Computed values

Calculations on the N_Ge–Al_Ge center in Ge-I (at the measured lattice, charge 0, C3v symmetry, local vibrational mode: the 2nd highest of 4, 2-fold degenerate) with r2SCAN yield a harmonic wavenumber shift Δν for ¹⁵N-for-¹⁴N substitution at the defect's nitrogen atom of -9.9 1/cm.

With harmonic transition-state theory on RPBE//rev-vdW-DF2, we obtain for the loss of one H atom from adsorbed CH3C(O)O to the Rh(100) surface, leaving CH2C(O)O* and H* a log10 of the forward rate coefficient in s⁻¹ at 200 °C of 1.0, a log10 of the forward rate coefficient in s⁻¹ at 300 °C of 2.8, a log10 of the forward rate coefficient in s⁻¹ at 400 °C of 4.0 and a log10 of the backward rate constant in site⁻¹ s⁻¹ at 300 °C and unit coverages of 7.9.

Calculations on perovskite LaLuO3 ((111) film at +2% biaxial strain, space group P21/c) with r2SCAN+rVV10 (remark: not checked against measurements) yield an average La bond length of 2.494 Å, a shortest bond distance involving lanthanum of 2.377 Å, an effective coordination number of La of 5.8, a max. La displacement from ideal site of 0.30 Å, an average Lu bond length of 2.202 Å and a shortest bond distance involving lutetium of 2.178 Å.

With r2SCAN ΔSCF on r2SCAN+rVV10 geometries, we obtain for a C atom (in C4H8O; bonded to H, O and C, and to C of the surface) of reacted butanal (turned into C5H11O (with CH3 from the slab, on Si)) on amorphous SiO2 slab with 2.1 –OSiMe3/nm² and 2.1 OH/nm² on its surface (adsorbate coverage of 0.69 per nm²) (remark: not checked against measurements; one small patch, and a learned potential made the glass; the surface is metastable, as it has a lower form; other products may be lower) a core-level C 1s binding-energy shift (relative to C bonded to H, O and C in gaseous butanal) of -2.45 eV, an initial-state part of the C 1s shift (relative to C bonded to H, O and C in gaseous butanal) of -1.08 eV and a final-state (screening) part of the C 1s shift (relative to C bonded to H, O and C in gaseous butanal) of -1.37 eV.

Calculations on the band of the Si-N stretch of NH2 bonded to Si (mixed with the Si-N stretch of NH2 bonded to Hf and Si; 2 modes per cell) at the reacting site before the step N-HfCl2(NH2)* + NH3 → N-HfCl(NH2)2* + HCl (earlier: HfCl4 binds at N-H and loses Cl as HCl, then NH3 replaces the grafted group's Cl with NH2, releasing HCl) on β-Si3N4(0001) with 6.0 NH2/nm² and 6.0 NH/nm² (A_cell = 1.5 nm²) with rev-vdW-DF2 (remark: not checked against measurements; less sure, as it couples to atoms that were held) yield an absolute IR intensity A per cell (E-field perpendicular to the surface) of 54 km/mol.

Calculations on a P_S center in zinc-blende ZnS (space group F-43m) (charge +3, C1 symmetry, local vibrational mode: the highest of 4 found about its light atoms, mainly a stretch of S-P) with HSE06 at r2SCAN's lattice (remark: the defect has a further local mode, which wasn't calculated; the cell may be too small) yield a harmonic wavenumber for a supercell of 64 lattice sites with single-k-point sampling of 464 1/cm.

Calculations on the V_B–Si_B center in BN (space group F-43m) (charge +1, spin 3/2, about Cs symmetry, nucleus: B with 4 N at 1.52 to 1.57 Å, 4.13 Å from the atom with the most spin, mean of 2 alike) with HSE06 (remark: in a test radical the isotropic part was over 25% off the all-electron value) yield a smallest-magnitude ¹¹B A-tensor principal component of -4.51 MHz, a principal ¹¹B hyperfine coupling constant with the second-largest absolute value of -7.48 MHz, a largest-magnitude principal value of the ¹¹B hyperfine tensor of -8.19 MHz and a core-polarization contribution to the ¹¹B isotropic hyperfine coupling constant of 0.58 MHz.

Calculations on the V_N–Zn_Al center in w-AlN (charge -1, spin 1/2, about Cs symmetry, nucleus: Al with 4 N at 1.87 to 1.90 Å, 5.9 Å from the atom with the most spin, mean of 2 alike) with PBEsol on HSE06 geometries (remark: the isotropic part lacks core polarization) yield a ²⁷Al isotropic hyperfine coupling constant of 13.6 MHz and an axial part b of the aluminum-27 hyperfine interaction (A∥ = A_iso + 2b) of 1.22 MHz.

With HSE06 on r2SCAN geometries, we obtain for a Ga atom (with a share of the trapped electrons; neighbours O at 1.86, 1.87 and 1.88 Å; nearest metal Ga at 2.51 Å; 1.58 Å from the defect) at an O vacancy (charge 0; the missing O was bonded to 2 Ga and 1 Zn; nearest metals Ga at 1.6 Å, Ga at 1.8 Å, Zn at 2.5 Å, Zn at 3.0 Å and Zn at 3.4 Å) in amorphous Ga-Zn mixed oxide with a molar Ga-to-Zn ratio of 1:5 (remark: such values missed their lab check; a learned potential made the glass) a C_Q(⁷¹Ga) of -12.1 MHz and an electric field gradient asymmetry parameter of 0.23.

Calculations on an ordered monolayer of the carboxylic acid C12H22O2 (R-COOH → RCOO* + ½ H2, R = undec-10-enyl) on adsorbate-free TiN(100) (1-molecule cell, 3.74 molecules/nm²) with optB88-vdW on rev-vdW-DF2 geometries (remark: this kind of calculation missed its lab check; such changes were mostly too negative; noisy by about 0.05 eV) yield a change in work function after coating (Δφ) of 0.47 eV.

Calculations on a Mn_i center in zinc-blende Si0.5Ge0.5 (space group F-43m) (an ordered alloy, charge +2, spin 5/2, about Td symmetry, nucleus: Ge with 4 Si at 2.40 to 2.47 Å and 1 Mn at 2.83 Å, 2.83 Å from the atom with the most spin, mean of 6 alike) with PBEsol on HSE06 geometries (remark: the isotropic part lacks core polarization) yield an a_iso(⁷³Ge) of -1.66 MHz and a ⁷³Ge anisotropic hf coupling A_aniso (A∥ = A_iso + 2A_aniso) of -0.57 MHz.

With r2SCAN, we obtain for GaAlAs2 (P-4m2) doped with zinc to 6.8×10²⁰ cm⁻³ (6.25% of the gallium sites) (non-SOC calculation, ordered alloy host at its undoped r2SCAN lattice constants, periodic neutral impurity array) (remark: not checked against measurements) a cell volume times rms matrix element of the dopant potential between valence states separated by 0.55 Å⁻¹ and lying 0.21 eV from the band edge of 8 eV Å³.

With a mean-field microkinetic model on r2SCAN+rVV10//rev-vdW-DF2 (worse than guessing on published processes), we obtain for thermal ALD of ZrSi2 on Si-terminated ZrSi2(021) (axes c < a < b) from Zr(N(CH3)2)4, then SiHCl3, then H2 (doses: 10 Pa for 2 s then 100 Pa for 10 s then 100 Pa for 10 s, with 5 s purges) (remark: this model missed its lab check; growth from the precursor alone may be false; the model has no sink for the precursor's carbon, so any that stays limits growth; saturation is unsure, as dense layers rebuild the surface; self-limited growth, off the film's composition, with solid ZrN favoured; the precursor alone deposits more if its residues can form a compound; growth that counts as self-limited may still rise with the dose) a net per-cycle Si growth at 400 °C of 0.00 atoms/nm² and a net per-cycle Zr growth at 400 °C of 15 atoms/nm².

Calculations on the reaction 2 Co(s) + SiH4(g) → Co2Si(s) + 2 H2(g) with rev-vdW-DF2 (remark: not checked against measurements) yield an electronic reaction energy ΔEr of -1.54 eV, a ΔG at 200 °C with each gas at 1 bar of -2.03 eV, a ΔG at 300 °C with each gas at 1 bar of -2.12 eV and a ΔG at 400 °C with each gas at 1 bar of -2.22 eV.

With PBEsol on rescaled r2SCAN geometries, we obtain for the N–N complex, with each N sitting off-centre in its own Ni vacancy, in NiSi (space group Pnma) (MnP type structure, 96-site supercell, 3.50 Å apart, on lattice sites 2.69 Å apart, sharing no host neighbours, each N beside 3 Si and 1 Ni) (remark: not checked against measurements; may include binding to the vacancy beside N; the interaction reaches far, so further shells and periodic images may matter) a binding energy (positive for attraction) of -0.069 eV.

Calculations on the band of the bend of CH bonded to two C and Ru (mixed with the bend of CH bonded to two C; the 3rd highest in wavenumber of 6 such; 2 modes per cell) at the reacting site before the step C5H5* + H* → CpH (earlier: CpH dissociates at a bond to H) on bare Ru(0001) (1.0 nm² cell) with r2SCAN+rVV10 (remark: not checked against measurements) yield an absolute IR intensity A per cell (E-field perpendicular to the surface) of 0.4 km/mol.

Calculations on a shorted capacitor of wurtzite Al0.67Sc0.33N (0001) on Al(111) and under Ru(0001) (8 cation planes thick, ordered alloy with zigzag chains of the rarer cation, fcc Al and hcp Ru strained to fit the film, abrupt single-domain model, polarized away from the top interface) with LDA on r2SCAN+rVV10 geometries (remark: the same calculation in HSE06 missed its lab check) yield an n-type Schottky barrier with polarisation pointing away from the interface of 1.02 eV, an n-type Schottky barrier with polarisation pointing towards the interface of 0.69 eV, a φBp at the interface where P points from the electrode into the film of 1.65 eV and a φBp at the interface where P points from the film into the electrode of 1.98 eV.

With rev-vdW-DF2, we obtain for Al(CH3)2Cl adsorbed on (110)-oriented, Al/Ni-terminated NiAl after prior adsorption of 7.5 Cl atoms per nm² (lateral cell area: 0.94 nm²) (remark: this method missed its lab check on clean surfaces; the layer rearranges into a higher form than its reference, and a lower one may exist; an adsorbed state may be short-lived) a binding energy to the surface (negative if bound) of -0.24 eV and a weakening of adsorption relative to the clean surface (positive if weaker) of 0.92 eV.

Calculations on Cu migration by the vacancy mechanism in IrSi (space group Pnma) (on Si's site, paired with a vacancy of Si, axes b < a < c) with r2SCAN yield a Q_Bader(Cu), lowest-energy state of 0.22 e, a μ(Cu) in the lowest-energy state of 0 μ_B, a ΔV_rel (ground state) of -3.1 Å3, a d_min(Cu-Ir) in the lowest-energy configuration of 2.55 Å and a d_min(Cu-Si) in the lowest-energy configuration of 2.55 Å.

With r2SCAN, we obtain for Ga on Hf's site next to Ta on Hf's site in HfZrO4 (space group Pc) (polar orthorhombic phase, Hf and Zr in alternate (001) planes, charge 0) (remark: such values missed their lab check) an O 1s binding energy shift relative to defect-free bulk in the initial-state approximation (single atom 1.1 Å from the defect centre) of 0.08 eV, an O 1s binding energy shift relative to defect-free bulk in the initial-state approximation (single atom 1.5 Å from the defect centre) of 0.00 eV, an O 1s binding energy shift relative to defect-free bulk in the initial-state approximation (single atom 2.4 Å from the defect centre) of 0.16 eV, an O 1s binding energy shift relative to defect-free bulk in the initial-state approximation (single atom 2.5 Å from the defect centre) of -0.16 eV, an O 1s binding energy shift relative to defect-free bulk in the initial-state approximation (single atom 2.8 Å from the defect centre) of 0.03 eV and an initial-state O 1s core-level binding-energy shift relative to the perfect crystal (single atom 2.9 Å from the defect center, lower value of the 2 inequivalent sites at that distance) of -0.21 eV.

With r2SCAN+rVV10, we obtain for the Wulff shape of monoclinic (P21/c) ZrO2 (with water at a chemical potential of -1.0 eV from a free molecule's energy at 0 K, built from the faces (-101), (-111), (001), (010), (011), (100), (101), (110), (111)) (remark: not checked against measurements) a fraction of the total facet area that is (111) of 12 % and a fraction of the total facet area that is (010) of 8 %.

Calculations on a single Sb adatom at an A step (with a square microfacet) of Pd(111) with transition-state theory on RPBE with PBEsol's prefactor (remark: the same calculation in r2SCAN+rVV10 missed its lab check on barriers; the slab's magnetism may be an artefact) yield a hop frequency per pathway along the bottom of the step at 25 °C of 18000 s⁻¹, a hop frequency per pathway along the bottom of the step at 100 °C of 790000 s⁻¹, a hop frequency per pathway along the bottom of the step at 250 °C of 6.1e+07 s⁻¹ and a hop frequency per pathway along the bottom of the step at 400 °C of 6.7e+08 s⁻¹.

With r2SCAN, we obtain for an added carbon atom in amorphous Ru70Ta30 (in one cell, at the highest saddle of the easiest endless path, with nearby atoms Ru 1.97, Ru 2.05, Ru 2.08, Ta 2.13, Ru 2.15, Ru 2.36 Å away, without zero-point energy) (remark: not checked against measurements; for H in metallic glasses such barriers are mostly above the measured ones; a learned potential made the glass) a permeation activation energy per atom relative to diamond of 1.22 eV and a diffusion energy barrier of 1.13 eV.

With r2SCAN, we obtain for an O atom (bonded to 1 In, 1 Ga and 1 Zn; 3.35 Å from the defect) at an O vacancy with one H 2.1 Å away (charge -1; as H on metal; the missing O was bonded to 1 Ga and 3 Zn; the metals nearest to the vacant site are Ga at 1.5 Å, Zn at 1.7 Å, Zn at 1.8 Å, Zn at 2.0 Å and Zn at 3.3 Å) in non-crystalline In–Ga–Zn oxide with [In]:[Ga]:[Zn] = 1:1:2 (remark: not checked against measurements; a learned potential made the glass; it may ionize in a larger cell; metals trap two of the electrons, and in HSE06 such forms are almost never as stable as charge +1; without the cell's charged background, about 0.2 eV higher per unit of positive charge; with the core hole its sign may differ) an initial-state oxygen 1s core-electron binding energy minus its mean value in the film without defects of -0.32 eV and an initial-state oxygen 1s core-electron binding energy minus that of the same atom without the defect of -0.09 eV.